Computed values

- Fe9AlZn2 (space group P-3m1, #164): HSE06 calculated E_gap 0.00 eV
- Ga4CN2O (space group I-42m, #121): r²SCAN+D4 lowest optical-branch frequency at the BZ center (negative for an imaginary mode) 171.6 cm-1, average ε_∞ 5.742, orientationally averaged refractive index in the long-wavelength limit 2.396, extraordinary minus ordinary refractive index -0.002
- LaZrBi (space group P4/nmm, #129): HSEsol average volume per atom 28.4 Å^3/atom
- HgMg3Te2Se2 (space group Amm2, #38): LDA formation energy -0.80 eV per atom
- CsInCl3 (space group R-3): PBEsol static dielectric constant 14.5
- BaSrS2O8 (space group P-3m1, #164): PBEsol Hill shear modulus 20.01 GPa, E_Hill 53.23 GPa, elastic tensor component C11 82.33 GPa, elastic tensor component C12 41.05 GPa, elastic tensor component C13 36.03 GPa, elastic tensor component C33 78.61 GPa
- LaCu2Sn3 (space group P6/mmm, #191): HSE06 (remark: without LO-TO splitting) ω_max(Γ) 187 cm-1
- Ge4S2SeTe (space group R3m, #160): LDA (remark: doubtful: the cell's symmetry or starting geometry may have kept it from a lower structure) calculated E_gap 0.00 eV
- PbBe3TeSSe2 (space group Cm): r2SCAN average electron effective mass 0.46 m_e
- Y2ZnIn (space group Amm2, #38): HSE12 average volume per atom 25.9 Å^3/atom
- RuRhPtAl3 (space group Amm2): PET-OMAD-S (machine-learned potential) Hill shear modulus 99.69 GPa, E_Hill 255.9 GPa, Poisson's ratio from the Hill-averaged bulk and shear moduli 0.283, polycrystalline P-wave velocity 5.765 km s⁻¹, aggregate shear-wave velocity V_S 3.169 km s⁻¹, Θ_D (elastic) 443.0 K
- SrMg2P2 (space group P-3m1): PBEsol average volume per atom 22.8 Å^3/atom
- MnAu4 (space group C2/m, #12): PBEsol (remark: not the ground state) average DOS within approximately ±0.4 eV of the Fermi level 0.389 states/eV per atom, frequency of the highest optical mode at Γ in the computed cell 173.0 cm-1, maximum atom-resolved spin moment 4.046 μB; vs expt.: MnAu4 (I4/m): ordered moment 4.15 μB (for Mn)
- RbK2LaCl6 (space group R3, #146), uniaxial strain ε = +1.5% along [0001]: r²SCANh calculated minimum direct band gap 6.723 eV
- Ba3As3P3N8O6 (space group P1): LDA (remark: doubtful: it includes the strain energy of another functional's geometry) formation energy -1.52 eV per atom
- BiCuSeTe (space group R-3m, #166): r2SCAN formation energy -0.21 eV per atom
- Ru2AlSi (space group Fm-3m): r2SCAN lowest optical-branch frequency at the BZ center (negative for an imaginary mode) 208.0 cm-1
- LaInSb2Te6 (space group Imm2, #44): PBEsol lowest optical-branch frequency at the BZ center (negative for an imaginary mode) -36.58 cm-1
- Heusler TaCo2Al, uniaxial strain ε = -0.75% along [110]: SevenNet-0 (machine-learned potential) average volume per atom 13.2 Å^3/atom
- AgCuGa2O4 (space group P-6m2, #187): HSE06 lattice parameter along the a axis 2.989 Å, c-axis lattice parameter 11.90 Å, crystal density 6.761 g/cc, mean nearest-neighbour distance 1.954 Å, minimum first-shell distance around O 1.854 Å, longest O–neighbour distance in the first coordination sphere 2.096 Å
- Zn5S3Te2 (space group C2, #5), uniaxial strain ε = +1.5% along [010]: PBEsol average volume per atom 22.4 Å^3/atom
- Zr3PdAl3Si2 (space group P-62m, #189): PBEsol (remark: without LO-TO splitting) ω_max(Γ) 358 cm-1
- GdAgO2 (space group R-3m, #166): HSE06 average volume per atom 17.3 Å^3/atom
- LaPtAs (space group I41md, #109): r2SCAN (remark: without LO-TO splitting) ω_max(Γ) 228 cm-1